Q: What does HSE06-D3(BJ)//r²SCAN+rVV10 give for the reaction NH2* + aniline → NHPh* + NH3 on Si(100)-(2×1) with one Si–NH2 and one Si–H per dimer and all Si–NH2 sites along the same edge of the row (1.18 nm² surface unit cell) (remark: not checked against measurements)?
A: The reaction energy before product desorption, relative to the separated reactants is -0.64 eV, the net reaction energy with reactants and products at infinite separation is -0.28 eV and the gaseous product desorption energy is 0.36 eV.

Q: What does r²SCAN+rVV10 give for the reaction MoO2Cl2 → MoO2Cl* + Cl* at a full inhibitor layer of pyridine (bound by pyridine → pyridine*; 2.5 per nm²) on bare Ru(0001) (1.57 nm² cell) (remark: not checked against measurements; the inhibitors move aside, over an unknown barrier)?
A: The reaction energy before product desorption, relative to the separated reactants is -3.15 eV.

Task: estimate the optB88-vdW//rev-vdW-DF2 result for the reaction CC(O)CHC(C)O* → CC(O)CHCO* + C* on Rh(211) (remark: not checked against measurements).
Answer: ΔE_rxn (species adsorbed separately) -0.05 eV

Task: estimate the rev-vdW-DF2 on r²SCAN+rVV10 geometries result for the reaction B-O + HCl → B-Cl + H-O of one molecule with one B-O bond in B- and P-doped silica glass with B:P:Si = 3:2:14 (simulated as Si28B6P4O75) (lowest identified by screening such bonds) (remark: the same calculation in r2SCAN+rVV10 missed its lab check on reaction energies; the glass is a bond-switching model; the attacked bond doesn't fully break).
Answer: energy of reaction from the separated gas molecule and glass, negative when energetically favored -0.42 eV